Calculated properties

VAlLiO3 (C2/m) / DFT-r2SCAN / E_f: -2.70 eV per atom
Cu3Cs3Se4 (Immm), spin-paired calculation / DFT-r2SCAN / E_f: -0.74 eV per atom
EuZnSiS4 (Ama2) / DFT-PBE / E_f: -1.15 eV per atom
CaAl2Si2 (P-3m1) / DFT-r2SCAN / E_f: -0.35 eV per atom